Q: What does WC give for YAuAgAl (F-43m)?
A: The density of states within about 0.2 eV of the Fermi energy is 0.381 states/eV per atom and the average Fermi velocity is 6.908 10⁵ m/s.